## ZrCaGe2O7 [C2, No. 5]
DFT-r2SCAN results
electron effective mass m*: 0.53 m_e

## LiNaSiAs2 [C2/m, No. 12]
DFT-r2SCAN results
electron effective mass m*: 0.19 m_e

## TaFr2SCl5 [I4mm, No. 107]
r²SCAN+rVV10 results
electron effective mass m*: 2.30 m_e

## CrSn(BO3)2 [P-1]
r²SCAN+U results
electron effective mass m*: 0.72 m_e